DFT results

compound & case & functional & remark & increase in s-electron count within the atomic sphere relative to the same atom without the defect \\
\hline
In-Ga-Zn oxide (amorphous, 2:1:3 metal atomic ratio) & In atom (with a share of the trapped electrons; neighbours O at 2.16, 2.20, 2.25 and 2.29 Å; nearest metal Ga at 2.70 Å; 5.56 Å from the defect) at an O vacancy holding one H (charge -1; as H on metal; the missing O was bonded to 2 In, 1 Ga and 1 Zn; nearest metals In at 2.0 Å, In at 2.2 Å, Zn at 2.5 Å, Ga at 3.0 Å and Zn at 3.1 Å) & r2SCAN & a learned potential made the glass; metals trap two of the electrons, and in HSE06 such forms are almost never as stable as charge +1 & 0.08 \\
amorphous Ga$_{2}$O$_{3}$ (a-Ga$_{2}$O$_{3}$) & Ga atom (with a share of the trapped electrons; neighbours O at 1.85, 1.93 and 1.99 Å; nearest metal Ga at 2.47 Å; 1.46 Å from the defect) at an O vacancy with one H 2.4 Å away (charge -1; as H on metal; the missing O was bonded to 4 Ga; the metals nearest to the vacant site are Ga at 1.2 Å, Ga at 1.5 Å, Ga at 3.2 Å, Ga at 3.4 Å and Ga at 3.4 Å) & r2SCAN & a learned potential made the glass; metals trap two of the electrons & 0.08 \\
a-In-Zn-O (cation ratio In:Zn = 1:2) & Zn atom (with a share of the trapped electrons; neighbours O at 1.97, 2.03 and 2.06 Å; nearest metal In at 2.64 Å; 1.96 Å from the defect) at an O vacancy with one H 4.2 Å away (charge -1; as H on metal; the missing O was bonded to 2 In and 2 Zn; the metals nearest to the vacant site are In at 1.6 Å, Zn at 2.0 Å, Zn at 2.5 Å, In at 3.1 Å and Zn at 3.3 Å) & r2SCAN & a learned potential made the glass; it may ionize in a larger cell; metals trap two of the electrons, and in HSE06 such forms are almost never as stable as charge +1 & 0.07 \\
amorphous In-Ga-Zn oxide (In:Ga:Zn = 4:1:1) & In atom (with a share of the trapped electrons; neighbours O at 2.20, 2.21, 2.23 and 2.34 Å; nearest metal Ga at 2.82 Å; 4.95 Å from the defect) at an O vacancy holding one H (charge -1; as H on metal; the missing O was bonded to 2 In, 1 Ga and 1 Zn; nearest metals Zn at 2.0 Å, In at 2.2 Å, In at 2.3 Å, Ga at 2.5 Å and Ga at 3.3 Å) & r2SCAN & a learned potential made the glass; it may ionize in a larger cell; metals trap two of the electrons, and in HSE06 such forms are almost never as stable as charge +1 & 0.09 \\
amorphous In-Zn oxide (In:Zn = 1:3) & In atom (with a share of the trapped electrons; neighbours O at 2.19, 2.21, 2.24 and 2.36 Å; H at 2.32 Å; nearest metal In at 2.88 Å; 2.06 Å from the defect) at an O vacancy holding one H (charge -1; as H on metal; the missing O was bonded to 2 In and 1 Zn; nearest metals Zn at 1.9 Å, In at 2.1 Å, In at 2.2 Å, Zn at 2.6 Å and Zn at 2.9 Å) & r2SCAN & a learned potential made the glass; it may ionize in a larger cell; metals trap two of the electrons, and in HSE06 such forms are almost never as stable as charge +1 & 0.13 \\
a-Ga-Zn-O (cation ratio Ga:Zn = 2:1) & Ga atom (with a share of the trapped electrons; neighbours O at 1.85, 2.00 and 2.00 Å; nearest metal Ga at 2.47 Å; 1.76 Å from the defect) at an O vacancy with one H 3.5 Å away (charge -1; as H on metal; the missing O was bonded to 2 Ga and 1 Zn; the metals nearest to the vacant site are Ga at 1.3 Å, Ga at 1.8 Å, Zn at 2.1 Å, Ga at 3.2 Å and Ga at 3.5 Å) & r2SCAN & a learned potential made the glass; metals trap two of the electrons & 0.13 \\
In-Ga-Zn oxide (amorphous, 1:4:1 metal atomic ratio) & Ga atom (with a share of the trapped electrons; neighbours O at 1.91, 1.98 and 2.02 Å; nearest metal Ga at 2.65 Å; 1.55 Å from the defect) at an O vacancy holding one H (charge -1; as H on metal; the missing O was bonded to 2 Ga and 1 Zn; nearest metals Ga at 1.5 Å, Ga at 1.5 Å, Zn at 2.1 Å, Zn at 3.5 Å and Zn at 3.6 Å) & r2SCAN & a learned potential made the glass; metals trap two of the electrons, and in HSE06 such forms are almost never as stable as charge +1 & 0.16 \\
amorphous InGaZnO4 (cooled at 3 K/ps) & Zn atom (with a share of the trapped electrons; neighbours O at 1.96, 2.21 and 2.31 Å; nearest metal Zn at 2.53 Å; 1.57 Å from the defect) at an O vacancy with one H 3.4 Å away (charge -1; as H on metal; the missing O was bonded to 2 Ga and 2 Zn; the metals nearest to the vacant site are Zn at 1.3 Å, Zn at 1.6 Å, Ga at 2.3 Å, In at 2.8 Å and Ga at 3.2 Å) & r2SCAN & a learned potential made the glass; it may ionize in a larger cell; metals trap two of the electrons, and in HSE06 such forms are almost never as stable as charge +1 & 0.07 \\